A Si dangling bond (backed by three Si, a centre of the Pb family) near the interface of SiO2 on a Si(001) substrate (0.9 Å into the Si from interface 1, total charge +1, reaction: Si-H + H on an anion → bare Si + H2) was studied in HSE06 + transition-state theory with a kT/h prefactor (remark: one path at one site in one model; the H2 is bound to the site; may include a change elsewhere in the stack; the reactants have a lower arrangement; this method missed its lab check), where its log10 of the zero-point-corrected forward rate per second (at 125 °C) equals 2.7 and its log10 of the zero-point-corrected forward rate per second (at 400 °C) equals 7.1.
Within HSE06-D3(BJ)//r2SCAN+rVV10, the reaction O-H* + Ta(NMe2)5 → O-Ta(NMe2)4* + HNMe2 (first ligand exchange) on amorphous HfO2 with 6.7×10¹⁴ OH/cm² (cell cross-section 1.19 nm² parallel to the surface) (remark: not checked against measurements; a more strongly bound state lies off this path; one patch of a glass that a learned potential made) is found to have an adsorption energy before reaction (negative if bound) of -1.42 eV.